Computed values

compound	symmetry	case	theory	calculated electronic energy gap Eg in the G0W0 approximation [eV]	experiment
Na3LuY2(P2S6)3	P1	-	G₀W₀@r2SCAN	4.25	-
rock salt PbSe	-	-	G₀W₀@r2SCAN	0.84	band gap = 0.26 eV (NaCl type, at L)
α-NbO5P	-	-	G₀W₀@r2SCAN	5.60	-
TiPbO4	Pca2_1	-	G₀W₀@r2SCAN	2.37	-
TaBiLi2O6	P2/c	-	G₀W₀@r2SCAN	3.54	-
CsBH4	F-43m	-	G₀W₀@r2SCAN	8.97	-
Li2HfI6	R-3	-	G₀W₀@r2SCAN	3.93	-
BeZn3Te4	P-43m	-	G₀W₀@r2SCAN	3.16	-
YNaK2F6	P2_1/c	-	G₀W₀@r2SCAN	11.60	-
CsBa2SrCN5F4	Cmme	-	G₀W₀@r2SCAN	5.47	-
Al4Ge3Sb4SiO24	Cmm2	-	G₀W₀@r2SCAN	4.96	-
LiAl2SbTe2	I-4m2	atoms: as cut	G₀W₀@r2SCAN	2.48	-
Ga7P7H3Cl3	C2/m	-	G₀W₀@r2SCAN	2.88	-
TlGeAsO6	P312	-	G₀W₀@r2SCAN	2.67	-
Tc2TlO8	P-1	-	G₀W₀@r2SCAN	3.83	-
Ba2Sr2O(O2)3	P4/m	-	G₀W₀@r2SCAN	5.09	-